Computed values

According to G0W0 from r²SCAN, Ba3La4O9 [R3] (start: r²SCAN) has an excess of the least direct gap over the band gap by G0W0 from r2SCAN of 0.00 eV. According to G0W0 from r²SCAN, perovskite calcium titanium trioxide [No. 62] (start: r²SCAN) has an excess of the least direct gap over the band gap by G0W0 from r2SCAN of 0.00 eV.